Formula; Symmetry; System; experiment; Method; Remark; Result
Heusler MnCo2Si; Fm-3m; -; ordered moment 3.57 μB (Heusler, for Mn); TASK; -; "electronic DOS in a window of about ±0.4 eV centered on the Fermi energy 0.356 states/eV per atom; spin polarization near E_F 32.85 %; largest on-site spin moment 3.383 Bohr magnetons"
Zr2IrNi3Si4; P-4m2; neutral H in an interstitial position, supercell size: 40 atoms; -; r2SCAN; -; electronic DOS in a window of about ±0.4 eV centered on the Fermi energy 0.391 states/eV per atom
IrRh4Al5; P4/mmm; neutral Rh vacancy (site 1 of 2), 40-atom cell; -; r2SCAN; -; electronic DOS in a window of about ±0.4 eV centered on the Fermi energy 0.258 states/eV per atom
infinite-layer CaCuO2; -; substitutional K on the Ca site, 1 out of 8; -; r2SCAN; -; electronic DOS in a window of about ±0.4 eV centered on the Fermi energy 0.212 states/eV per atom
AuCuIn4; P4/mmm; neutral Au-on-Cu antisite defect, supercell size: 24 atoms; -; HSE06; -; electronic DOS in a window of about ±0.4 eV centered on the Fermi energy 0.264 states/eV per atom
SrNi4Cu8; I4/mmm; Co substituting for Cu (9-fold site), 12.5% Co; -; PBEsol; -; "electronic DOS in a window of about ±0.4 eV centered on the Fermi energy 0.810 states/eV per atom; spin polarization near E_F -31.84 %; total magnetization of the cell 1.944 Bohr magnetons; largest on-site spin moment 1.493 Bohr magnetons"
V2Pd; P4/nmm; neutral V-on-Pd antisite, 24-atom cell; -; r2SCAN; doubtful; "electronic DOS in a window of about ±0.4 eV centered on the Fermi energy 0.876 states/eV per atom; spin polarization near E_F -0.89 %; total magnetization of the cell 2.354 Bohr magnetons; largest on-site spin moment 1.746 Bohr magnetons"
HfSnSe2Te2; P3m1; substitutional I on the Te site (next to 3 Sn), 1 out of 8; -; r²SCAN+rVV10; -; electronic DOS in a window of about ±0.4 eV centered on the Fermi energy 0.214 states/eV per atom